DFT results

According to r2SCAN, CaEu(CN2)Cl2 in Cm has a magnetic moment of 1.00 μB/atom.